| formula | space group | case | functional | remark | result | experiment |
|---|---|---|---|---|---|---|
| Mg4La2PtCd | Amm2 | - | LDA | - | mean density of states in a window of roughly ±0.2 eV centred on E$_{F}$ 0.635 states/eV per atom | - |
| KNp2Te6 | Immm | +3% biaxial strain in the (001) plane | PBEsol | - | mean density of states in a window of roughly ±0.2 eV centred on E$_{F}$ 1.770 states/eV per atom; spin polarization around the Fermi energy 89.98 %; E$_{strain}$ 14.06 meV per atom; mean in-plane stress (negative in compression) 2.190 GPa | - |
| ZnIr$_{3}$V$_{2}$ | P4/mmm, #123 | - | PBEsol | - | mean density of states in a window of roughly ±0.2 eV centred on E$_{F}$ 0.894 states/eV per atom | - |
| MgZnLa2In2 | Immm | - | r2SCAN | - | mean density of states in a window of roughly ±0.2 eV centred on E$_{F}$ 0.868 states/eV per atom; G$_{VRH}$ 27.76 GPa; E$_{VRH}$ 69.79 GPa; Hill-averaged Poisson ratio 0.257; polycrystalline P-wave velocity 3.769 km s⁻¹; transverse acoustic velocity v$_{T}$ in polycrystalline form 2.156 km s⁻¹ | - |
| MnNi5Ga4 | P4/mmm | at 20 GPa | r2SCAN | - | mean density of states in a window of roughly ±0.2 eV centred on E$_{F}$ 0.449 states/eV per atom; spin polarization around the Fermi energy -13.02 %; maximum local spin moment 3.672 μ_B | - |
| PdSc$_{3}$ | Cmcm, #63 | - | PBEsol | - | mean density of states in a window of roughly ±0.2 eV centred on E$_{F}$ 1.440 states/eV per atom | - |
| Ni$_{2}$AgCu$_{5}$ | I4/mmm, #139 | - | LDA (VWN) | - | mean density of states in a window of roughly ±0.2 eV centred on E$_{F}$ 0.578 states/eV per atom | - |
| HfS₂Se₂Ta | P3̄m1 | - | HSE06 | - | mean density of states in a window of roughly ±0.2 eV centred on E$_{F}$ 0.353 states/eV per atom | - |
| Pd$_{4}$OsSc$_{5}$ | P4/mmm, #123 | - | LDA (VWN) | - | mean density of states in a window of roughly ±0.2 eV centred on E$_{F}$ 0.534 states/eV per atom | - |
| AlPt$_{4}$ | I4/m, #87 | - | MS-PBEl | - | mean density of states in a window of roughly ±0.2 eV centred on E$_{F}$ 1.067 states/eV per atom | - |
| CuNi$_{2}$Ru$_{3}$ | P4mm, #99 | -2.25% biaxial strain in the (001) plane, other dimensions held | EV93 | - | mean density of states in a window of roughly ±0.2 eV centred on E$_{F}$ 1.206 states/eV per atom | - |
| Ag$_{3}$Au$_{2}$Ni$_{4}$ | C2/m, #12 | on the lattice of Pd4Au2Ag3 | PBEsol | doubtful | mean density of states in a window of roughly ±0.2 eV centred on E$_{F}$ 1.342 states/eV per atom | - |
| Ba2MgAgAl4 | C2/m | -0.8% uniaxial strain along [010] | TM | - | mean density of states in a window of roughly ±0.2 eV centred on E$_{F}$ 0.683 states/eV per atom | - |
| CoNi3Cu4 | Cmm2 | - | PBEsol | - | mean density of states in a window of roughly ±0.2 eV centred on E$_{F}$ 1.135 states/eV per atom; spin polarization around the Fermi energy -62.69 %; G$_{VRH}$ 78.40 GPa; E$_{VRH}$ 207.7 GPa; maximum local spin moment 1.602 μ_B; Hill-averaged Poisson ratio 0.325 | - |
| ReCu$_{4}$Te$_{3}$Se | Cm, #8 | - | SOGGA11 | - | mean density of states in a window of roughly ±0.2 eV centred on E$_{F}$ 0.821 states/eV per atom | - |
| MnWTi | I4mm, #107 | +1% biaxial strain in the (110) plane | LDA | - | mean density of states in a window of roughly ±0.2 eV centred on E$_{F}$ 0.450 states/eV per atom; average Fermi velocity 5.130 10⁵ m/s | - |
| Au3TaTe4 | P-42m | +2% biaxial strain in the (001) plane | r2SCAN | - | mean density of states in a window of roughly ±0.2 eV centred on E$_{F}$ 0.087 states/eV per atom; E$_{strain}$ 3.024 meV per atom; mean in-plane stress (negative in compression) 0.825 GPa | - |
| LuCu5 | F-43m | on the lattice of UCu5 | LDA+SOC | - | mean density of states in a window of roughly ±0.2 eV centred on E$_{F}$ 0.511 states/eV per atom | - |
| V$_{2}$TiHfSi$_{4}$ | Pmmm, #47 | - | r2SCAN+SOC | - | mean density of states in a window of roughly ±0.2 eV centred on E$_{F}$ 0.611 states/eV per atom | - |
| MoV$_{5}$ | P-3m1, #164 | - | WC | - | mean density of states in a window of roughly ±0.2 eV centred on E$_{F}$ 1.458 states/eV per atom | - |
| Al$_{5}$Ni$_{4}$Ti | P4/mmm, #123 | +1% biaxial strain in the (001) plane | HSE06 | - | mean density of states in a window of roughly ±0.2 eV centred on E$_{F}$ 0.286 states/eV per atom | - |
| Sn2PbBi2 | I4/mmm | on the lattice of Sn2HgBi2 | r2SCAN | doubtful | mean density of states in a window of roughly ±0.2 eV centred on E$_{F}$ 0.596 states/eV per atom | - |
| NiSr$_{3}$ | P6$_{3}$22, #182 | - | TM | doubtful: the average over energy may be far from the value at the Fermi level itself, and can even change the other way | mean density of states in a window of roughly ±0.2 eV centred on E$_{F}$ 0.591 states/eV per atom | - |
| A15 W | - | -1% uniaxial strain along [111] | OFR2 | doubtful: the average over energy may be far from the value at the Fermi level itself, and can even change the other way | mean density of states in a window of roughly ±0.2 eV centred on E$_{F}$ 0.352 states/eV per atom | - |
| Ca2Ni4AgAs3 | P-4m2 | - | HSE06 | - | mean density of states in a window of roughly ±0.2 eV centred on E$_{F}$ 0.386 states/eV per atom | - |
| PtFeSe | P-3m1, #164 | on the lattice of FeNiSe | HSE06+D3(BJ) | - | mean density of states in a window of roughly ±0.2 eV centred on E$_{F}$ 0.349 states/eV per atom; spin polarization around the Fermi energy 20.75 %; maximum local spin moment 3.197 μ_B | - |
| Ti3HfO | Pm-3m | - | r2SCAN | - | mean density of states in a window of roughly ±0.2 eV centred on E$_{F}$ 0.675 states/eV per atom; G$_{VRH}$ 80.93 GPa; E$_{VRH}$ 205.8 GPa; second-order elastic constant C$_{11}$ 223.3 GPa; second-order elastic constant C$_{12}$ 113.7 GPa; second-order elastic constant C$_{44}$ 105.1 GPa | - |
| Zn2Ga3AlIn2 | Immm | - | LAK | - | mean density of states in a window of roughly ±0.2 eV centred on E$_{F}$ 0.317 states/eV per atom | - |
| V$_{2}$PtS$_{6}$ | C2/m, #12 | -1% uniaxial strain along [010] | HSE06+D3(BJ) | - | mean density of states in a window of roughly ±0.2 eV centred on E$_{F}$ 0.114 states/eV per atom | - |
| ZnFe$_{2}$CrN | P4/mmm, #123 | - | PBEsol+SOC | - | mean density of states in a window of roughly ±0.2 eV centred on E$_{F}$ 0.931 states/eV per atom; maximum local spin moment 1.136 μ_B; max. abs. orbital moment on a single atom 0.017 μ_B | - |
| Au$_{3}$Cu$_{3}$Ag | I4mm, #107 | - | PBEsol | - | mean density of states in a window of roughly ±0.2 eV centred on E$_{F}$ 0.283 states/eV per atom | - |
| Ni$_{3}$Mn | Pmmn, #59 | - | PBEsol | doubtful | mean density of states in a window of roughly ±0.2 eV centred on E$_{F}$ 1.657 states/eV per atom; spin polarization around the Fermi energy 8.59 %; maximum local spin moment 2.899 μ_B | Ni3Mn (Pm-3m): ordered moment 3.18 μB (for Mn, ordered alloy, average Mn moment) |